Calculated properties

formula & space group & case & theory & remark & result \\
\hline
Hf₂ZrS₄Se₂ & - & Zr-site vanadium in a sheet, 1 in 4 & HSE06 & doubtful: it includes the strain energy of another functional's geometry & ΔE_sub 2.50 eV \\
Co6HfZr2Si6 & I4/mmm & - & PBEsol+DMFT & - & largest persistent d-electron local moment in the paramagnet 0.135 μ_B; maximum short-time (τ = 0) d-shell moment 1.353 μ_B \\
trigonal Li₂RhO₂F & P-3m1, #164 & neutral vacant F site, 54-atom cell & r2SCAN+rVV10 & - & net magnetic moment of the simulation cell (spin only) 1 μ_B; max. atomic spin moment m_s 0.094 μ_B \\
CoPd2 & I4/mmm & (001) surface, 5.5 Å film & PBEsol & - & surface energy γ 1.75 J/m2 \\
Ag2SiS3 & P21/c & - & ωB97X & - & calculated band gap E_g 7.34 eV \\
monoclinic La₂NiAu₂ & C2/m, #12 & (010) face, 8.0 Å film & PET-OMat-S (machine-learned potential) & - & surface energy γ 0.90 J/m2 \\
triclinic ordered SiSe₀.₅S₀.₅ & P1, #1 & - & LDA & doubtful: it includes the strain energy of another functional's geometry & E_mix (ref. SiSe and SiS, both Cmc21) 0.936 meV/atom \\
orthorhombic Lu₅Sn₃O & Fmmm, #69 & neutral vacant Lu site (site 1 of 3), 36-atom cell & PBEsol & - & DOS near E_F (about ±0.4 eV) 0.500 states/eV per atom \\
trigonal YF₃ & P-3c1, #165 & (0001) face, 10.4 Å film & r2SCAN+SOC & - & electron affinity (EA) 1.08 eV \\
CrPd2Au6 & C2/m & (001) surface, 12.1 Å film & r2SCAN & not the ground state & surface energy γ 1.25 J/m2 \\
orthorhombic BeZn₂Te₃ & Imm2, #44 & - & SevenNet-0 (machine-learned potential) & - & volume 27.2 Å^3/atom \\
tetragonal Zr₂Al₃ & P4/m, #83 & (110) face, 18.7 Å film & HSE06 & - & workfunction 3.59 eV \\
monoclinic Zr₅Ru & C2/m, #12 & (100) face, 15.4 Å film & HSE06 & - & calculated band gap E_g 0.00 eV \\
cubic Y₄O & Pm-3m, #221 & neutral vacant Y site (12-fold site), 35-atom cell & r2SCAN & - & average displacement of first-nearest-neighbor atoms away from the defect site -0.017 angstrom; largest atomic shift in the host crystal 0.212 angstrom \\
monoclinic ordered GeSb₂Se₁.₅Te₂.₅ & Cm, #8 & Se-site I (next to 3 Sb), 1 in 9 & r2SCAN+rVV10 & - & ΔE_sub 0.27 eV \\
orthorhombic La₄GeP₂ & Cmcm, #63 & (010) face, 13.7 Å film & HSE06 & - & DOS near E_F (about ±0.2 eV) 0.429 states/eV per atom \\